{"formula": "ordered NaBr0.25Cl0.75", "sg": "Pm-3m", "case": "under biaxial strain of +4.5% in the (001) plane", "xc": "revPBE+D3(BJ)", "volume [Å³/atom]": 24.7}
{"formula": "ordered Ge0.625Si0.375", "sg": "P3m1", "case": "+1.2% [1-100] uniaxial strain", "xc": "GGA-PBEsol", "volume [Å³/atom]": 21.8}